{"compound": "In2CuLiSe4", "space_group": "I-42m", "method": "r2SCAN", "calculated density [g/cm³]": 5.057, "average nearest-neighbor distance [Å]": 2.484, "a [Å]": 5.872, "c-axis lattice parameter [Å]": 11.73, "mean distance between the lithium site and the 4 closest atoms [Å]": 2.525}